DFT results

compound	space group	case	method	result	experiment
KSbN2O8	R-3	+3% biaxial strain in the (0001) plane	DFT-PBE	lattice constant a 4.749 Å; lattice constant c 23.35 Å; density 3.460 g/cm³; mean distance to the nearest neighbour 1.562 Å; shortest distance from N to its first shell of neighbours 1.237 Å; longest distance from N to its first shell of neighbours 1.237 Å	-
HfO2	P42/nmc	-	DFT-PBE	formation energy -3.58 eV per atom	HfO2 (monoclinic, P21/c): formation enthalpy = -1113 kJ/mol (298 K)
YRu2P2	I4/mmm	+2% uniaxial strain along [001]	DFT-PBE	density of states within about 0.2 eV of the Fermi level 0.382 states/eV per atom; energy relative to the unstrained cell 3.461 meV/atom; uniaxial stress, positive in tension 3.413 GPa	-
CuMgO₂	No. 166	-	DFT (LDA)	net magnetic moment 0.25 μB per atom	-